Computed values

Q: What does HSE06-D3//r²SCAN+rVV10 give for the H$_2$ adsorption complex on an amorphous SiO$_2$ surface carrying Si-CH$_3$ groups (4.1 groups/nm²) (0.69 intact molecules per nm²) (remark: not checked against measurements; one small patch, and a learned potential made the glass)?
A: The energy of adsorption, negative when adsorption is favorable is -0.12 eV.

Q: What does RPBE-D3//r²SCAN+rVV10 give for ZnEt2 adsorbed on amorphous HfO2 with 6.7 OH per nm² (0.84 intact molecules per nm²) (remark: not checked against measurements; one small patch, and a learned potential made the glass)?
A: The energy of adsorption, negative when adsorption is favorable is -0.91 eV.

Task: estimate the rev-vdW-DF2 result for atomic F adsorbed on Mo(110) precovered with 7.1 F per nm² (1.12 nm² cell) (remark: this method missed its lab check on clean surfaces; the layer rearranges into a higher form than its reference, and a lower one may exist).
Answer: E$_{ad}$ (negative = bound) -4.89 eV and E$_{ads}$ − E$_{ads}$(clean surface), positive if weaker 0.29 eV

Task: estimate the HSE06-D3//r²SCAN+rVV10 result for Mo(NtBu)2(NMe2)2 adsorbed on amorphous Si3N4 with 4.3 NH2 and 4.3 NH per nm² (0.43 intact molecules per nm²) (remark: not checked against measurements; partly dissociated, with a bond stretched by over 18%; one small patch, and a learned potential made the glass; the surface is metastable, as it has a lower form; a bond of the surface opens).
Answer: energy of adsorption, negative when adsorption is favorable -1.41 eV

Task: estimate the r²SCAN+rVV10 result for (benzene)(1,3-cyclohexadiene)ruthenium adsorbed on Ru(0001), with a quarter layer of O in hcp hollows (2×2) (coverage 0.99 per nm², intact) (remark: not checked against measurements).
Answer: energy of adsorption, negative when adsorption is favorable -1.41 eV

Q: What does vdW-DF2 give for SiH2Cl2 adsorbed on bare CoSi2(111), ending in a Si-Co-Si trilayer (coverage 0.91 per nm², intact) (remark: not checked against measurements; at best metastable, as a reacted form is lower in r2SCAN+rVV10)?
A: The energy of adsorption, negative when adsorption is favorable is -0.33 eV.

Task: estimate the rev-vdW-DF2 result for H2 adsorbed on Al-terminated θ-CuAl2(001) precovered with 2.7 (Cp) per nm² (1.83 nm² cell) (remark: this method missed its lab check on clean surfaces).
Answer: E$_{ad}$ (negative = bound) -0.08 eV

Q: What does rev-vdW-DF2 give for tBuNH2 adsorbed on bare TiN(100) (0.86 intact molecules per nm²) (remark: the same calculation in r2SCAN+rVV10 missed its lab check)?
A: The energy of adsorption, negative when adsorption is favorable is -1.07 eV.